DFT results

HgInPSe (Pmn21) / the study of doping limits (r2SCAN, against HSE06's band edges) / p-type doping limit above the VBM: 0.91 eV / n-type doping limit below the conduction band minimum: -0.42 eV / lesser of the p-type doping limit above E_V and the n-type doping limit below E_C: -0.42 eV
Ca2LaRuO6 (#7) / HSE06 / theoretical band gap: 2.85 eV
AgF2 (Pbcn) / r2SCAN+rVV10 / formation energy from the elements: -1.30 eV atom⁻¹; vs measured: AgF2 (Pbca): formation enthalpy = -1.24 eV/atom (298 K)
In12Sb3PO28 (#12) / HSE06 / theoretical E_g (with SOC): 2.22 eV / density ρ: 7.14 g cm⁻³ / E_compound − E_competing phases: 94 meV/atom
ordered Cd0.5Zn0.5Se (#115) / G₀W₀@r2SCAN (with r2SCAN's spin-orbit coupling added) / minimum vertical band gap from one-shot GW with spin-orbit coupling: 2.00 eV / smallest vertical gap minus band gap by single-shot GW including spin-orbit effects: 0.00 eV
V6CrSi (#200) / r2SCAN / net magnetic moment μ: 0.02 μ_B/atom
Nd2ScSi2(111) (#127) / r2SCAN / workfunction: 3.66 eV
Al2GeTe (I-42d), Te vacancy / the study of a defect (r2SCAN, against HSE06's band edges) / defect formation energy at mid-gap under the most favorable growth conditions: 2.85 eV
Ba2SiTe4(011) (#11) / r2SCAN / r2SCAN molecular adsorption energy of H2: -0.08 eV
Cu2MgSnTe4(001) (#121), sites: 1 / the study of adsorption in the RPA (on RPBE's orbitals and r2SCAN+rVV10's structures) / RPA adsorption energy of CO: -0.30 eV
Ho3AlC3 (#51) / r2SCAN+D4 (remark: 4f moments left out) / net magnetic moment μ: 0.00 μ_B/atom
Co2VSe3 (#11) / r2SCAN+rVV10 / formation energy from the elements: -0.50 eV atom⁻¹
Cd3BeSe4 (P-43m) / r2SCAN / shear modulus G: 21 GPa / tensile modulus: 56 GPa
Sr7Mg16NiO24 (#1) / PBE0 (remark: the magnetic order is undecided) / site magnetic moment (max.): 1.61 μ_B / magnetic polarization J: 0.04 T
BaNi3V2O8(OH)2 (R-3m) / r2SCAN+U / shear modulus G: 41 GPa / tensile modulus: 108 GPa
Li2CaSiO4 (#121) / G₀W₀@r2SCAN / theoretical E_g,dir − E_g (G0W0, no excitonic effects): 0.48 eV
Pt5Cu4Ge (P4/m) / r2SCAN / shear modulus G: 63 GPa / tensile modulus: 172 GPa
V16Se15Cl (#42) / r2SCAN / net magnetic moment μ: 0.00 μ_B/atom
Hf3NbO (#221) / r2SCAN+rVV10 / density ρ: 12.32 g cm⁻³ / E_compound − E_competing phases: 83 meV/atom / atomisation energy per atom: 7.05 eV atom⁻¹ / density of states at the Fermi level: 0.48 per eV per atom
Sc3Rh5B2 (#127) / r2SCAN+rVV10 / formation energy from the elements: -0.94 eV atom⁻¹
6H-BaTcO3(10-11) / r2SCAN / r2SCAN molecular adsorption energy of H2: -0.27 eV
ZrZnGe2(111) (#123) / the study of adsorption in HSE06 (starting from r2SCAN's structures) / HSE06 adsorption energy of H: 0.253 eV
Ta4CN3 (Pm-3m) / r2SCAN / B_0: 351 GPa
Sb4As3 (#166) / RPBE (remark: on (0001)) / areal double-layer capacitance C_dl from DFT-RPBE: 13.0 μF/cm² / zero-charge potential calculated with the RPBE functional: -0.84 V